DFT results

Compound	Space group	Case	Functional	Remark	FWHM at 0 K of the luminescence from hole capture by a centre of charge -2 [eV]
ordered Hf0.5Zr0.5O2	No. 7	Ta replacing Hf, total magnetization (μB): 2 for q = -1, 1 for q = -2	HSE	one charge is never the lowest (negative U); the host also self-traps holes; such values missed their lab check	0.46